First-principles data

- antiparallel bilayer of WS2 on MoS2 midway between AbA BaB and AbA CbC stacking, sites lettered from the bottom, anions in capitals, strained to a common lattice, in an applied vertical field D/ε0, positive upward, atoms held fixed: DFT (LDA) (remark: not checked against measurements) energy relative to AbA BaB stacking at 2 V/nm 27.50 meV per unit cell